formula & case & method & remark & result \\
\hline
P4/mmm MnPt(101) grown on Pnma NdRhO$_{3}$(011) & - & r²SCAN+rVV10 & - & shortest nearest-neighbor distance across the interface 1.90 Å; interface dipole Δ 1.50 eV \\
TiN(001)/InP(001) heterojunction with Pt replacing Ti at the interface & 1.43×10¹⁴ atoms/cm² & HSE & the Fermi level reaches a band edge; a coarse k-mesh; an idealized interface; the same calculation in r2SCAN failed its lab check on Si and Ge & change in electron barrier height upon doping -0.24 eV \\
P6$_{3}$/mmc Mg(10$\bar{1}$1) deposited on Ia$\bar{3}$ La$_{2}$O$_{3}$(110) & - & r²SCAN+rVV10 with HSE06 band edges & this method failed a lab check: a barrier's change between two metals on one substrate & n-type barrier height 1.21 eV; p-type barrier height 3.70 eV \\
Pm$\bar{3}$m NbRh$_{3}$(100) grown on Im$\bar{3}$m Cs(100) & - & r²SCAN+rVV10 & - & ideal work of separation 1.33 J m⁻²; shortest nearest-neighbor distance across the interface 3.05 Å; contact potential difference V$_{CPD}$ 2.66 eV \\
ZrNBr/BiI$_{3}$ heterobilayer & - & r²SCAN+rVV10 with HSE06 band edges & this method failed a lab check: barrier for holes & VBO (BiI$_{3}$ relative to ZrNBr) 0.196 eV \\
In$_{0.375}$Al$_{0.125}$Ga$_{0.5}$As$_{0.8125}$P$_{0.1875}$/InP heterojunction grown on InP(001) & - & HSE06+SOC & - & CBO (InP relative to In$_{0.375}$Al$_{0.125}$Ga$_{0.5}$As$_{0.8125}$P$_{0.1875}$) 0.017 eV; VBO (In$_{0.375}$Al$_{0.125}$Ga$_{0.5}$As$_{0.8125}$P$_{0.1875}$ relative to InP) 0.397 eV; computed E$_{g}$(In$_{0.375}$Al$_{0.125}$Ga$_{0.5}$As$_{0.8125}$P$_{0.1875}$) 0.970 eV; computed E$_{g}$(InP) 1.384 eV \\
Fm$\bar{3}$m Cu(110) grown on Cmc2$_{1}$ Ag$_{2}$GeS$_{3}$(100) & - & r²SCAN+rVV10 & this method failed a lab check: work of separation & ideal work of separation 1.44 J m⁻² \\
AuZn/β-Ga$_{2}$O$_{3}$($\bar{2}$01) & - & r²SCAN & - & interface energy per unit area 0.89 J m⁻² \\
WB$_{2}$/GaN(10$\bar{1}$0) & - & r²SCAN & - & interface energy per unit area 1.95 J m⁻² \\
P6/mmm TaB$_{2}$(10$\bar{1}$1) grown on Fm$\bar{3}$m Na$_{2}$O(110) & - & r²SCAN+rVV10 & this method failed a lab check: work of separation & ideal work of separation 1.24 J m⁻² \\
Pd(001) on TiN(110) (rock salt structure) & - & r²SCAN+rVV10 & - & ideal work of separation 3.47 J m⁻²; metal–substrate work of adhesion W$_{a}$ (not exceeding 2σ_metal) 3.47 J m⁻²; contact angle (CA) 49 °; metal–substrate distance 2.01 Å \\
I-42d CuInSe2(110) on P-4m2 AlInP2(112) [zincblende (110)], fit 2 & - & r²SCAN+rVV10 & - & work of separation W$_{sep}$ 1.52 J m⁻²; distance between the closest film and substrate atoms 2.22 Å; interface dipole Δ 0.06 eV \\
LaSn$_{3}$/ZnO(000$\bar{1}$) & - & r²SCAN & - & interface energy per unit area -1.82 J m⁻² \\
Fd$\bar{3}$m LaPt$_{2}$(111) deposited on R$\bar{3}$c IrF$_{3}$(01$\bar{1}$2) & - & r²SCAN+rVV10 with HSE06 band edges & this method failed a lab check: a barrier's change between two metals on one substrate & n-type barrier height 2.37 eV; p-type barrier height 0.86 eV \\
P6$_{3}$mc BeO(11$\bar{2}$0) grown on P$\bar{6}$2m CaAgP(10$\bar{1}$0) & - & r²SCAN+rVV10 & - & ideal work of separation 0.61 J m⁻²; shortest nearest-neighbor distance across the interface 2.29 Å; interface dipole Δ -0.10 eV \\
ZrN/c-BN(001) & - & r²SCAN & - & interface energy per unit area 3.25 J m⁻² \\
I4/mmm TiH2(101) on I41/a BaAu2O4(100) & - & r²SCAN+rVV10 & - & shortest nearest-neighbor distance across the interface 1.95 Å; interface dipole Δ -0.81 eV \\
ErAs/ZnO(0001) & - & r²SCAN with HSE06 band edges & this method failed its lab check; 4f levels left out & n-type barrier height -1.13 eV; p-type barrier height 3.63 eV \\
NiSi$_{2}$/ZnO(10$\bar{1}$0) & - & r²SCAN with HSE06 band edges & this method failed its lab check & n-type barrier height -0.09 eV; p-type barrier height 2.59 eV \\
AuGa/InGaP$_{2}$(110) & - & r²SCAN & - & interface energy per unit area 0.52 J m⁻² \\
Mo$_{2}$B/AlSb(001) & - & r²SCAN with HSE06 band edges & this method failed its lab check & n-type barrier height 0.78 eV; p-type barrier height 0.79 eV \\
Mo$_{3}$Ge/ZnTe(001) & - & r²SCAN & - & interface energy per unit area 1.72 J m⁻² \\
(11$\bar{2}$0)-oriented Sc$_{3}$Si$_{5}$ contact on (001)-oriented silicon, with tin substituted for silicon at the interface & 1.12×10¹⁴ atoms/cm² & HSE & an idealized interface; the same calculation in r2SCAN failed its lab check & n-type Schottky barrier Φ$_{Bn}$ 0.22 eV; Φ$_{Bp}$ 0.93 eV \\
Al$_{0.7}$Sc$_{0.3}$O$_{1.5}$/MoTe$_{2}$ monolayer interface & - & dielectric-dependent PBE0 & a learned potential made the glass; this method failed its lab check & computed dielectric film band gap (E$_{g}$) 6.778 eV \\